{"compound": "PtBiAs", "space_group": "P2_13", "method": "r2SCAN", "As 4s orbital occupancy per atom": 1.7, "occupied As 4s band centre relative to EF [eV]": -11.12, "As 4p orbital occupancy per atom": 3.5, "occupied As 4p band centre relative to EF [eV]": -3.50}
{"compound": "In3Ga2", "space_group": "P4/mbm", "method": "r2SCAN", "Ga 4p orbital occupancy per atom": 2.0, "occupied Ga 4p band centre relative to EF [eV]": -3.70}
{"compound": "SrPdPtSi2", "space_group": "I-4m2", "method": "r2SCAN", "Pd 4d orbital occupancy per atom": 9.3, "occupied Pd 4d band centre relative to EF [eV]": -3.88, "Pt 5d orbital occupancy per atom": 9.1, "occupied Pt 5d band centre relative to EF [eV]": -4.09, "Si 3p orbital occupancy per atom": 3.1, "occupied Si 3p band centre relative to EF [eV]": -3.59}
{"compound": "Ca6La2Mn7CrO24", "space_group": "P-1", "method": "r²SCAN+U", "La 5d orbital occupancy per atom": 1.2, "occupied La 5d band centre relative to EF [eV]": -3.80, "La 4f orbital occupancy per atom": 0.2, "occupied La 4f band centre relative to EF [eV]": -2.73, "Mn 3d orbital occupancy per atom": 4.8, "occupied Mn 3d band centre relative to EF [eV]": -4.77}
{"compound": "Sr2PtAmO6", "space_group": "P2_1/c", "method": "r2SCAN", "O 2p orbital occupancy per atom": 4.9, "normalized first moment of the occupied O 2p projected density of states about the VBM [eV]": -3.34}
{"compound": "C3H6Cl4N3O2P3", "space_group": "Cmc2_1", "method": "r²SCAN+rVV10", "O 2p orbital occupancy per atom": 4.8, "normalized first moment of the occupied O 2p projected density of states about the VBM [eV]": -3.79, "N 2p orbital occupancy per atom": 4.4, "normalized first moment of the occupied N 2p projected density of states about the VBM [eV]": -2.56, "Cl 3p orbital occupancy per atom": 5.2, "normalized first moment of the occupied Cl 3p projected density of states about the VBM [eV]": -2.52}
{"compound": "Ca2Ag4InAl3", "space_group": "P-4m2", "method": "r2SCAN", "Ag 4d orbital occupancy per atom": 9.8, "occupied Ag 4d band centre relative to EF [eV]": -5.51, "In 5s orbital occupancy per atom": 1.3, "occupied In 5s band centre relative to EF [eV]": -5.76, "In 5p orbital occupancy per atom": 2.6, "occupied In 5p band centre relative to EF [eV]": -2.77}
{"compound": "Y2RuRhZn", "space_group": "Imm2", "method": "r2SCAN", "Y 4d orbital occupancy per atom": 2.0, "occupied Y 4d band centre relative to EF [eV]": -2.25, "Ru 4d orbital occupancy per atom": 7.7, "occupied Ru 4d band centre relative to EF [eV]": -1.77, "Rh 4d orbital occupancy per atom": 8.5, "occupied Rh 4d band centre relative to EF [eV]": -2.37}